First-principles data

trigonal PtSnHfSe6 in P3m1, trigonal
functional: HSE06+D3(BJ)
remark: doubtful: it includes the strain energy of another functional's geometry
formation enthalpy: -0.80 eV atom⁻¹

tetragonal NiCo2Fe in P4/mmm, tetragonal
functional: DFT (PBEsol)
longitudinal wave velocity of the polycrystalline aggregate: 6.401 km s⁻¹
vt (polycrystal): 3.430 km s⁻¹
Debye temperature ΘD from the average sound velocity: 519.4 K

Rh4Ni3PtGe4 in P-43m
functional: vdW-DF-cx
electronic DOS in a window of about ±0.4 eV centered on the Fermi energy: 0.466 states/eV per atom

monoclinic Sn4Cu3Ag9 in Pm, monoclinic
functional: SevenNet-0 (machine-learned potential)
lowest Γ-point phonon frequency excluding acoustic modes (imaginary reported as negative): 27.02 1/cm